Calculations on the point defect Ge_In (site 1 of 2) in ordered In0.25Ga0.375Al0.375P (space group Pm) (1 in 4) with r2SCAN yield an a-axis length of 6.830 Å, a length of lattice vector b of 3.917 Å, a length of lattice vector c of 13.02 Å, a mean dopant–neighbour distance over the 4 closest atoms of 2.419 Å and an atomic volume change ΔΩ/Ω_0 of -0.992 %.